{"compound": "ordered Ba₀.₈Sr₀.₂MnO₃", "space_group": "P4/mmm", "method": "r²SCAN", "largest on-site spin moment [μ_B]": 3.430}
{"compound": "Zr₂WVO₈", "space_group": "Cmmm", "method": "HSE06", "largest on-site spin moment [μ_B]": 2.484}
{"compound": "Ba₂H₆CoO₆", "space_group": "P2₁/c", "system": "(010) plane strained biaxially by +1.2%", "method": "r²SCAN", "largest on-site spin moment [μ_B]": 2.532}
{"compound": "KCrSe2", "space_group": "R3m", "method": "GGA-PBEsol", "largest on-site spin moment [μ_B]": 2.983}